Simulation summary

compound	theory	remark	reaction energy (each species adsorbed separately) [eV]
the reaction CH3CHCH2* → CH2CHCH2* + H* on Rh(100)	rev-vdW-DF2	not checked against measurements	-0.42
the reaction HfH(NH2)(Cp)* → HfH(NH2)* + (Cp)* on Hf/N-terminated HfN(100)	RPBE//rev-vdW-DF2	this method puts whole depositions too far uphill	1.14